First-principles data

L21 VNi₂Sn | LDA (VWN) | mean density of states in a window of roughly ±0.2 eV centred on EF 1.221 states/eV per atom | ⟨vF⟩ 1.933 10⁵ m/s | electron spin polarization in an energy window around EF 45.75 % | highest spin moment of any atom 0.507 μ_B